DFT results

## Nb2C in Pnma
rev-vdW-DF2 results
a: 10.938 angstrom
lattice constant b: 3.088 angstrom
unit-cell edge length c: 4.965 angstrom

## rock-salt EuSe
vdW-DF-cx results
elastic stiffness c33: 139 GPa
elastic stiffness c44: 22.6 GPa
elastic stiffness c66: 22.6 GPa
experimental value: C44 = 22.8 GPa (cubic, 77 K)